Computed values

According to DFT (r2SCAN), a (2 0 1)-oriented surface of monoclinic yttrium hafnium nitride Y2Hf2N3 (C2/m, monoclinic) has a surface energy of 1.73 J/m2. At the DFT (r2SCAN) level, the (001) surface of ThAgSn2 (I4/mmm) shows a surface energy of 1.04 J/m2. According to r2SCAN+rVV10, a (0 1 0)-oriented surface of orthorhombic strontium gallium selenide SrGa4Se7 (Pmn2_1, orthorhombic) has a surface energy of 0.60 J/m2. According to DFT (r2SCAN), a (0 0 1)-oriented surface of orthorhombic ZnAlSbTe (Pmm2, orthorhombic) (remark: may be polar) has a surface energy of 0.55 J/m2. At the DFT (r2SCAN) level, a (1 0 -1)-oriented surface of monoclinic AcSiS3 (P2_1/c, monoclinic) shows a surface energy of 0.53 J/m2. According to DFT (r2SCAN), a (3 1 1)-oriented surface of cubic intermetallic HfZrW4 (F-43m, cubic) has a surface energy of 3.17 J/m2. At the r2SCAN+rVV10 level, a (1 1 1)-oriented surface of melilite-type Sr2MgGe2O7 shows a surface energy of 1.20 J/m2. According to DFT (r2SCAN), a (0 1 0)-oriented surface of orthorhombic intermetallic Sc2Cu3Al5 (Cmc2_1, orthorhombic) has a surface energy of 1.51 J/m2. According to DFT (r2SCAN), a (1 1 2)-oriented surface of tetragonal Cu3AsO4 (I-42m, tetragonal) has a surface energy of 0.05 J/m2. At the DFT (r2SCAN) level, a (1 0 0)-oriented surface of zinc-blende cadmium telluride shows a surface energy of 0.35 J/m2. At the r2SCAN+rVV10 level, a (1 0 1)-oriented surface of tetragonal Ag2HgGeTe4 (I-4, tetragonal) shows a surface energy of 0.34 J/m2. According to DFT (r2SCAN), a (3 2 1)-oriented surface of A15 Mo3Ge has a surface energy of 2.66 J/m2. According to r2SCAN+rVV10, the (010) surface of SbTeSe3 (P-1) has a surface energy of 0.32 J/m2. According to DFT (r2SCAN), a (10-10)-oriented surface of hexagonal intermetallic Nb2Fe3Al (P6_3/mmc, hexagonal) has a surface energy of 2.62 J/m2. According to r2SCAN+rVV10, a (11-20)-oriented surface of rhombohedral CdAlSbTe (R3m, rhombohedral) has a surface energy of 0.53 J/m2. At the DFT (r2SCAN) level, the (22-1) surface of Cu2MgSiSe2S2 (C2) shows a surface energy of 0.52 J/m2. At the r2SCAN+rVV10 level, a (10-10)-oriented surface of trigonal barium zincate (P3_121, trigonal) shows a surface energy of 1.15 J/m2. According to r2SCAN+rVV10, a (1 0 0)-oriented surface of olivine-type Ca2GeS4 has a surface energy of 0.69 J/m2. At the r2SCAN+U level, a (1 1 0)-oriented surface of cubic actinium iron oxide AcFeO3 (Pm-3m, cubic) shows a surface energy of 1.22 J/m2. At the r2SCAN+rVV10 level, a (3 3 1)-oriented surface of cubic gallium aluminum antimonide Ga3AlSb4 (P-43m, cubic) (remark: may be polar) shows a surface energy of 0.85 J/m2. According to DFT (r2SCAN), a (1 1 0)-oriented surface of cubic intermetallic La3ZrPd12 (Im-3m, cubic) has a surface energy of 1.54 J/m2. According to r2SCAN+rVV10, a (1 0 1)-oriented surface of orthorhombic intermetallic CaBi2 (Cmcm, orthorhombic) has a surface energy of 0.66 J/m2. At the DFT (r2SCAN) level, a (3 0 1)-oriented surface of tetragonal copper germanide Cu8Ge (I4/mmm, tetragonal) shows a surface energy of 1.36 J/m2. According to DFT (r2SCAN), a (1 -1 0)-oriented surface of triclinic intermetallic V13Re2 (P-1, triclinic) has a surface energy of 2.89 J/m2. At the DFT (r2SCAN) level, a (2 1 1)-oriented surface of tetragonal intermetallic Fe3Co (P4/mmm, tetragonal) shows a surface energy of 2.83 J/m2. At the DFT (r2SCAN) level, a (1 1 0)-oriented surface of Hg-1212 (Hg1212) shows a surface energy of 0.89 J/m2. At the DFT (r2SCAN) level, the (11-20) surface of Ti2VMo2 (R-3m) shows a surface energy of 2.34 J/m2. At the r2SCAN+U level, a (1 1 0)-oriented surface of double perovskite Ba2MnMoO6 shows a surface energy of 0.93 J/m2. According to DFT (r2SCAN), the (111) surface of Ag2ZnGeTeS3 (Cm) has a surface energy of 0.37 J/m2. According to DFT (r2SCAN), a (0 0 1)-oriented surface of tetragonal intermetallic Cr8Re (I4/mmm, tetragonal) has a surface energy of 2.58 J/m2. At the DFT (r2SCAN) level, a (0 0 1)-oriented surface of orthorhombic intermetallic Mn5Co (Cmmm, orthorhombic) shows a surface energy of 1.80 J/m2. According to r2SCAN+rVV10, the (110) surface of Zr4AuIn3 (P4/mmm) has a surface energy of 1.61 J/m2.